Calculated properties

r2SCAN+rVV10 predicts that the reaction O-H* + InCp → O-In* + CpH (first ligand exchange) on hydroxylated monoclinic HfO2(-111), with 2.3 terminal OH and 2.3 bridging OH per nm² (1.31 nm² cell) (remark: other bonds change too) has a post-reaction bond distance R(In-O) of the newly formed bond of 2.20 Å.